DFT results

| formula | symmetry | system | theory | result |
|---|---|---|---|---|
| ZnAl2SiO6 | P-6m2 | at 3 GPa | PET-OMat-S (machine-learned potential) | average volume per atom 10.1 Å³/atom |
| In1 N3 Sc1 Y1 | Imm2 | - | DFT (PBEsol) | lowest q = 0 optical phonon frequency ν_opt (minus sign if imaginary) 119.9 cm⁻¹; one-third of the trace of the high-frequency dielectric tensor 9.543; n_avg (long-wavelength limit, mean over directions) 3.089 |
| In1 O1 Y3 | Pm-3m | - | MACE-MPA-0 (machine-learned potential) | average volume per atom 22.4 Å³/atom |
| La1 O6 Rb1 Sr1 Te1 | F-43m | under 6 GPa | DFT (PBE) | average volume per atom 15.3 Å³/atom |